Calculated properties

1. Pd2PtCu3 [Cmmm]: r²SCAN mean Bader basin volume V_Bader of Pd 15.4 Å3, mean Bader basin volume V_Bader of Pt 17.2 Å3, mean Bader basin volume V_Bader of Cu 10.6 Å3
2. NiSe [R3m]: r²SCAN electron occupation of the 3d subshell per nickel atom 8.7, Ni 3d-band center vs. E_F (occupied states) -2.37 eV, electron occupation of the 4p subshell per selenium atom 4.5, Se 4p-band center vs. E_F (occupied states) -4.43 eV
3. Cs2TlBiF6 [Fm-3m]: r2SCAN shifted to the HSE06 gap n_∞ 1.69, ε_∞ 2.84, RI at 589 nm 1.72, ν_d 23, direct-transition absorption onset at α = 1 × 10⁴ cm⁻¹ 3.91 eV, calculated absorption onset relative to the band gap 0.01 eV
4. Hf2RhAl3 [R-3m]: r²SCAN nearest-neighbour bond length d(Rh–Al) 2.58 Å, nearest-neighbour bond length d(Hf–Al) 2.99 Å
5. Ca2IrCu2 [C2/c]: r²SCAN average Bader charge of Ca 1.33 e, average Bader charge of Ir -1.64 e, average Bader charge of Cu -0.51 e
6. La5As4N [I4]: r2SCAN+rVV10 distance to the convex hull 102 meV/atom, cohesive energy E_c 5.50 eV/atom, volumetric mass density 6.09 g/cm³
7. SrMg30CoO32 [P4/mmm]: r2SCAN+U heat of formation -2.95 eV/atom
8. Ho5S7 [C2/m]: r²SCAN width of the photon-energy range with hyperbolic dispersion 0.60 eV, mean imaginary part of the interband dielectric function from 800 to 2500 nm 3.3
9. Sr4Pt2Ga3 [C2/m]: r²SCAN PDOS(E_F) of strontium 4d orbitals per eV per atom of Sr 0.36, PDOS(E_F) of platinum 5d orbitals per eV per atom of Pt 0.16, PDOS(E_F) of gallium 4s orbitals per eV per atom of Ga 0.030, PDOS(E_F) of gallium 4p orbitals per eV per atom of Ga 0.41
10. Ba3Pd2In3 [Cmcm]: r²SCAN interband contribution to ε_2 at 0.5 eV 65, interband contribution to ε_2 at 0.75 eV 42, interband contribution to ε_2 at 1 eV 27, interband contribution to ε_2 at 1.25 eV 19, interband contribution to ε_2 at 1.5 eV 16, interband contribution to ε_2 at 2 eV 9.8
11. CoPdAl2 [P4/mmm]: r²SCAN small-sphere absorption in water over the 400–700 nm range 20 μm²/μm³, small-sphere absorption in water over the 700–1350 nm range 9.9 μm²/μm³
12. barium metatantalate (BaTa2O6) [P-31m]: r2SCAN + SOC valence-band spin splitting 0.00 meV, k-linear spin-splitting coefficient of the valence band 0.00 eV Å, CB spin splitting 0.00 meV, spin-splitting coefficient α_CB 0.00 eV Å
13. CaCo3Si2 [P6/mmm]: r²SCAN density of states at the Fermi level 0.46 per eV per atom
14. RbK2Tl2Cl5 [Immm]: r2SCAN + SOC valence-band spin splitting 0.00 meV, k-linear spin-splitting coefficient of the valence band 0.00 eV Å, CB spin splitting 0.00 meV, spin-splitting coefficient α_CB 0.00 eV Å
15. NaTl2GaBr4 [P2/m]: r2SCAN+rVV10 electron occupation of the 4p subshell per bromine atom 5.4, occupied Br 4p band center relative to the valence band maximum -2.80 eV
16. PdPt4Zn5 [P4/mmm]: r²SCAN interband contribution to ε_2 at 3 eV 9.8, interband contribution to ε_2 at 5 eV 6.6